DFT results

r²SCAN with spin-orbit coupling gives tetragonal AgHg₂InTe₄ in I4̄2m, tetragonal a signed inversion gap at the r2SCAN level (positive if normal, negative if inverted) of -0.13 eV.
r²SCAN with spin-orbit coupling predicts that cubic InGa₃Sb₄ in P4̄3m, cubic has a signed inversion gap at the r2SCAN level (positive if normal, negative if inverted) of -0.03 eV.
r²SCAN with spin-orbit coupling predicts that CdIn4Sb4Se in R3m has a signed inversion gap at the r2SCAN level (positive if normal, negative if inverted) of -0.01 eV.